DFT results

* hydroxylated wurtzite ZnO(0001), with 5.6 bridging OH per nm², C atom (in C2H5O3Zn; bonded to 2 H, C and Zn) of the adsorbed product of the step O-ZnEt* + O3 → O-Zn(CH2CH2-OOOH)* (earlier: ZnEt2 binds at O-H and loses Et as C2H6), coverage 0.92 per nm²: PBEsol ΔSCF on r2SCAN+rVV10 geometries (remark: its lab check passed, but had no case like this; the slab has an unscreened polarization field; the slab's own field lowers the top's lines by roughly 0.2 eV against the substrate's; the product may have lower forms) core-level C 1s binding energy (from the vacuum level of the adsorbate-free surface, calibrated to one measured line) 287.54 eV
* trimethylsilylated α-cristobalite SiO2(101) (2.4 OSiMe3/nm², 2.4 OH/nm²), C atom (in CH2O2; bonded to H and 2 O, and to C of the surface) of reacted HCOOH (turned into C2H5O2 (with CH3 from the slab, on Si)), coverage 0.61 × 10¹⁴ cm⁻²: r2SCAN ΔSCF on r2SCAN+rVV10 geometries (remark: its lab check passed, but had no case like this; one of several forms of this termination; other products may be lower) core-level C 1s binding energy (from the vacuum level of the adsorbate-free surface, calibrated to one measured line) 292.91 eV
* hydroxylated monoclinic HfO2(-111), with 2.3 terminal OH, 2.3 bridging OH and 2.3 H2O per nm², C atom (in C2H3O2; bonded to 3 H and C) of reacted acetic acid (split into C2H3O2 (on Hf) and H (on O)), coverage 0.76 per nm²: r2SCAN ΔSCF on r2SCAN+rVV10 geometries (remark: its lab check passed, but had no case like this; other products may be lower) core-level C 1s binding energy (from the vacuum level of the adsorbate-free surface, calibrated to one measured line) 290.26 eV
* bare W(110) surface, C atom (in C6H6N; bonded to H and 2 C, and to 2 W of the surface) of the adsorbed product of the step aniline → NHPh* + H* (aniline dissociates at a bond to H), coverage 0.88 × 10¹⁴ cm⁻²: RPBE ΔSCF on r2SCAN+rVV10 geometries (remark: its lab check passed, but had no case like this; the product may have lower forms) core-level C 1s binding energy (from the Fermi level, calibrated to one measured line) 284.48 eV
* (2×2)-O/Ru(0001) (0.25 ML, hcp hollow), C atom (bonded to 3 H and Si; C-Si 1.87 Å; one of 3 alike) of intact adsorbed SiMe4, coverage 0.99 × 10¹⁴ cm⁻²: PBEsol ΔSCF on r2SCAN+rVV10 geometries (remark: its lab check passed, but had no case like this; the hole is probably overscreened in this small cell) core-level C 1s binding energy (from the Fermi level, calibrated to one measured line) 283.80 eV
* (2×1)-reconstructed Si(100) surface with each dimer atom capped by one H, C atom (in C10H24MoN3; bonded to 3 H and C; one of 6 alike) of the adsorbed product of the step Si-H* + Mo(NtBu)2(NMe2)2 → Si-Mo(NtBu)2(NMe2)* + HNMe2, coverage 0.85 × 10¹⁴ cm⁻²: PBEsol ΔSCF on r2SCAN+rVV10 geometries (remark: its lab check passed, but had no case like this; the product may have lower forms) core-level C 1s binding energy (from the vacuum level of the adsorbate-free surface, calibrated to one measured line) 289.57 eV
* bare CoSi2(111), ending in a Si-Co-Si trilayer, C atom (bonded to 3 H and N) of intact adsorbed MeNH2, coverage 0.91 per nm²: r2SCAN ΔSCF on r2SCAN+rVV10 geometries (remark: its lab check passed, but had no case like this) core-level C 1s binding energy (from the Fermi level, calibrated to one measured line) 286.24 eV
* clean (-111) face of ZrO2 in the monoclinic phase, C atom (bonded to 3 H and N, and to Zr of the surface) of intact adsorbed HfCp(NMe2)3, coverage 0.75 × 10¹⁴ cm⁻²: PBEsol ΔSCF on r2SCAN+rVV10 geometries (remark: its lab check passed, but had no case like this) core-level C 1s binding energy (from the vacuum level of the adsorbate-free surface, calibrated to one measured line) 290.66 eV
* bare amorphous Al2O3, C atom (in CH3; bonded to 3 H, and to Al of the surface) of reacted AlMe3 (split into C2H6Al (on Al and O) and CH3 (on Al)), coverage 0.90 per nm²: PBEsol ΔSCF on r2SCAN+rVV10 geometries (remark: its lab check passed, but had no case like this; one small patch, and a learned potential made the glass; other products may be lower) core-level C 1s binding energy (from the vacuum level of the adsorbate-free surface, calibrated to one measured line) 288.87 eV
* Ir(111)-(2×2) with 0.25 ML of O in fcc sites, C atom (bonded to 2 C and N, and to Ir of the surface) of intact adsorbed aniline, coverage 0.98 × 10¹⁴ cm⁻²: RPBE ΔSCF on r2SCAN+rVV10 geometries (remark: its lab check passed, but had no case like this; a bond of the surface opens) core-level C 1s binding energy (from the Fermi level, calibrated to one measured line) 285.72 eV
* Si0.5Ge0.5(100)-(2×1), with one H on each dimer atom, C atom (in CH3In; bonded to 3 H and In) of reacted InMe3 (split into CH3In (on Ge) and 2 × CH3 (on Si)), coverage 0.82 per nm²: HSE06 ΔSCF on r2SCAN+rVV10 geometries (remark: its lab check passed, but had no case like this; one random arrangement of the alloy; other products may be lower) core-level C 1s binding energy (from the vacuum level of the adsorbate-free surface, calibrated to one measured line) 288.33 eV
* bare Mo(110) surface, C atom (in C6H16NSi; bonded to 3 H and C; one of 4 alike) of reacted SiH3(NiPr2) (split into C6H16NSi (on Mo) and H (on Mo)), coverage 0.89 × 10¹⁴ cm⁻²: PBEsol ΔSCF on r2SCAN+rVV10 geometries (remark: its lab check passed, but had no case like this; other products may be lower; a charge-transfer final state, so the main line may lie higher) core-level C 1s binding energy (from the Fermi level, calibrated to one measured line) 284.61 eV